compound  system  method  remark  result
pristine W(110)  reaction Mo(CO)6 → Mo(CO)5* + CO* at a full inhibitor layer of 1-octanethiol (bound by OctSH → C8H17S* + ½ H2; 6.1 per nm²), 1.48 nm² cell  r2SCAN+rVV10  not checked against measurements; the inhibitors move aside, over an unknown barrier; the top may be a constrained point on the way into the layer  transition-state energy (relative to the separated reactants) 4.52 eV; shift of the transition-state energy by the inhibitor (inhibited less uninhibited surface, each at its best site) 10.13 eV
amorphous HfO2 surface with an OH density of 6.7 nm⁻²  reaction O-H* + ZnEt2 → O-ZnEt* + C2H6 (ZnEt2 = diethylzinc) at a full inhibitor layer of (dimethylamino)trimethylsilane (bound by SiMe3(NMe2) + H* → SiC3H9* + C2H7N; 2.5 per nm²), 1.19 nm² cell  r2SCAN+rVV10  not checked against measurements; one patch of a glass that a learned potential made  transition-state energy (relative to the separated reactants) -0.10 eV; activation barrier (from the adsorbed state) 0.56 eV; shift of the transition-state energy by the inhibitor (inhibited less uninhibited surface, each at its best site) 0.36 eV; reaction energy (from the separated reactants to the adsorbed products) -1.87 eV; reaction energy (from the separated reactants to the separated products) -1.65 eV
bare Cu(111)  reaction [C2H3O2]* + HfCp(OMe)3 → OMe* + [C2H3O2]Hf(C5H5)(OMe)2* (HfCp(OMe)3 = (cyclopentadienyl)trimethoxohafnium) at a full inhibitor layer of acetic acid (bound by AcOH → C2H3O2* + ½ H2; 6.7 per nm²), 1.48 nm² cell  optB88-vdW//r2SCAN+rVV10  not checked against measurements; a higher saddle may lie on the way; a surface atom is drawn up, over an unknown barrier; from a constrained structure, not a true saddle  transition-state energy (relative to the separated reactants) 1.29 eV; activation barrier (from the adsorbed state) 1.91 eV
SiOCH model surface of methylated a-SiO2 (2.8 Si-CH3/nm², 1.4 OH/nm²)  reaction Ru(tmm)(CO)3 → Ru(tmm)(CO)2* + CO (Ru(tmm)(CO)3 = tricarbonyl(trimethylenemethane)ruthenium) at a full inhibitor layer of (3-aminopropyl)triethoxysilane (bound by APTES + H* → SiC7H18NO2* + C2H6O; 0.7 per nm²), 1.45 nm² cell  HSE06-D3(BJ)//r2SCAN+rVV10  not checked against measurements; one patch of a glass that a learned potential made; the slab may have a lower form  transition-state energy (relative to the separated reactants) 1.22 eV; activation barrier (from the adsorbed state) 1.95 eV; shift of the transition-state energy by the inhibitor (inhibited less uninhibited surface, each at its best site) 0.07 eV; reaction energy (from the separated reactants to the adsorbed products) 1.16 eV; reaction energy (from the separated reactants to the separated products) 1.36 eV
pristine Ru(0001)  reaction [C4H10Si]* + Ru(tmm)(CO)3 → [C4H10Si]Ru(tmm)(CO)2* + CO (Ru(tmm)(CO)3 = tricarbonyl(trimethylenemethane)ruthenium) at a full inhibitor layer of butylsilane (bound by SiH3(nBu) → SiC4H10* + H2; 6.3 per nm²), 1.57 nm² cell  optB88-vdW//r2SCAN+rVV10  not checked against measurements; from a constrained structure, not a true saddle; the reference layer relaxed to a lower form  transition-state energy (relative to the separated reactants) 8.78 eV; activation barrier (from the adsorbed state) 9.27 eV
bare TiN(100)  reaction Ru(tmm)(CO)3 → Ru(tmm)(CO)2* + CO* (Ru(tmm)(CO)3 = tricarbonyl(trimethylenemethane)ruthenium) at a full inhibitor layer of benzoic acid (bound by PhCOOH → C7H5O2* + ½ H2; 5.6 per nm²), 1.78 nm² cell  r2SCAN+rVV10  not checked against measurements; a surface atom is drawn up, over an unknown barrier; from a constrained structure, not a true saddle  transition-state energy (relative to the separated reactants) 6.44 eV; activation barrier (from the adsorbed state) 6.87 eV; shift of the transition-state energy by the inhibitor (inhibited less uninhibited surface, each at its best site) 7.21 eV
OH-covered wurtzite CoO(0001) (5.7 bridging OH/nm²) as a model for the native oxide on Co  reaction O-H* + Hf(NMe2)4 → O-Hf(NMe2)3* + HNMe2 (Hf(NMe2)4 = tetrakis(dimethylamido)hafnium) at a full inhibitor layer of bis(dimethylamino)dimethylsilane (bound by SiMe2(NMe2)2 + H* → SiC4H12N* + C2H7N; 2.8 per nm²), less one molecule per cell,, 1.40 nm² cell  optB88-vdW//r2SCAN+rVV10  not checked against measurements; from a constrained structure, not a true saddle; this method nearly closes the oxide's gap  transition-state energy (relative to the separated reactants) -0.54 eV; activation barrier (from the adsorbed state) 0.53 eV
pristine Co(0001)  reaction Hf(NMe2)4 → C8H23HfN4* + H* (by C-H scission; Hf(NMe2)4 = tetrakis(dimethylamido)hafnium) at a full inhibitor layer of butylphosphonic acid (bound by BuPO3H2 → PC4H10O3* + ½ H2; 5.4 per nm²), 1.47 nm² cell  optB88-vdW//r2SCAN+rVV10  not checked against measurements; a surface atom is drawn up, over an unknown barrier; from a constrained structure, not a true saddle  transition-state energy (relative to the separated reactants) 5.93 eV; activation barrier (from the adsorbed state) 6.70 eV